At the DFT (r2SCAN) level, Cs2KRbCa4Sb4 (I4mm, #107) (-1% uniaxial strain along [100]) (remark: without LO-TO splitting) shows an ω_max(Γ) of 227 cm⁻¹.
According to MACE-MPA-0 (machine-learned potential), SrPd2In5 (Immm, #71) (remark: without LO-TO splitting) has an ω_max(Γ) of 186 cm⁻¹.